Calculated properties

Calculations on a Zn atom (neighbours O at 1.91, 2.03, 2.03 and 2.10 Å; H at 1.78 Å; nearest metal Zn at 2.93 Å; 1.78 Å from the defect) at interstitial H (charge 0; as H on metal; nearest metals Zn at 1.8 Å, Zn at 2.7 Å, Ga at 3.0 Å, Ga at 3.3 Å and Ga at 3.3 Å) in a-InGaZnO4 with LAK on r²SCAN geometries (remark: a learned potential made the glass; this form is never the stable one in HSE06) yield a net s spin on the atom (in its PAW sphere) of -0.008 electrons, a net p spin on the atom (in its PAW sphere) of 0.009 electrons and a net d spin on the atom (in its PAW sphere) of 0.072 electrons. Calculations on a Zn atom (neighbours O at 1.92, 1.97 and 1.98 Å; nearest metal Zn at 2.87 Å; 1.93 Å from the defect) at an O vacancy (charge +1; the missing O was bonded to 1 In and 2 Zn; nearest metals Zn at 1.9 Å, Zn at 1.9 Å, In at 2.3 Å, Zn at 2.8 Å and Zn at 3.1 Å) in amorphous In-Ga-Zn oxide (In:Ga:Zn = 5:1:6) with HSE06 on r²SCAN geometries (remark: a learned potential made the glass; it may ionize in a larger cell; this form is never the stable one in HSE06) yield a net s spin on the atom (in its PAW sphere) of 0.039 electrons, a net p spin on the atom (in its PAW sphere) of 0.038 electrons and a net d spin on the atom (in its PAW sphere) of 0.007 electrons. With LAK on r²SCAN geometries, we obtain for an O atom (neighbours In at 2.13 Å (which has 4 O), In at 2.14 Å (5 O), In at 2.20 Å (6 O), In at 2.23 Å (6 O); 3.53 Å from the defect) at an O vacancy holding one H (charge 0; as H on metal; the missing O was bonded to 2 In and 1 Zn; nearest metals In at 2.0 Å, In at 2.0 Å, Zn at 3.0 Å, Zn at 3.3 Å and In at 3.7 Å) in a-InZnO (In:Zn = 2:1) (remark: a learned potential made the glass; it may ionize in a larger cell; this form is never the stable one in HSE06) a net s spin on the atom (in its PAW sphere) of 0.005 electrons and a net p spin on the atom (in its PAW sphere) of 0.055 electrons. With HSE06 on r²SCAN geometries, we obtain for an In atom (neighbours O at 2.08, 2.10, 2.13 and 2.33 Å; nearest metal Ga at 3.05 Å; 1.89 Å from the defect) with the most spin in its sphere at an O vacancy (charge +1; the missing O was bonded to 1 In and 2 Ga; nearest metals Ga at 1.7 Å, In at 1.9 Å, Ga at 2.6 Å, Ga at 3.3 Å and In at 3.4 Å) in a-InGaO (In:Ga = 1:1) (remark: a learned potential made the glass; this form is never the stable one in HSE06) a net s spin on the atom (in its PAW sphere) of 0.079 electrons, a net p spin on the atom (in its PAW sphere) of 0.084 electrons and a net d spin on the atom (in its PAW sphere) of 0.010 electrons.